Computed values

crystal & system & theory & remark & binding energy of the Pd 3d5/2 photoemission line (zero at the Fermi level, calibrated using one measured line) [eV] & ΔE$_{B}$(Pd 3d5/2) relative to the substrate line [eV] \\
\hline
bare (111)-oriented palladium surface & surface Pd atom (bonded to 9 Pd, and to Cl of the adsorbate; 0.1 Å above the adsorbate-free surface's top heavy atom; one of 6 alike) beside the adsorbed product of the step WCl5 → WCl4* + Cl*, adsorption density 0.95 nm⁻² & RPBE ΔSCF on r2SCAN+rVV10 geometries & its lab check passed, but had no case like this; the product may have lower forms & 334.93 & -0.16 \\